First-principles data

intermetallic Zn3Cd in Imm2 / PBEsol (remark: doubtful: the cell and its end members may not have kept one structure) / energy of mixing from Zn and Cd in the P63/mmc structure: 76.12 meV/atom